We ran r2SCAN+rVV10 on a surface Ga atom (bonded to 3 As, and to O of the adsorbate; 0.4 Å below the adsorbate-free surface's top heavy atom) beside intact adsorbed hexafluoroacetylacetone (enol) on clean GaAs(110) slab (0.74 nm⁻² coverage) and found that its shortest Ga–As bond is 2.40 Å, its length of the longest gallium–arsenic bond is 2.46 Å and its surface–adsorbate Ga–O bond length is 1.88 Å.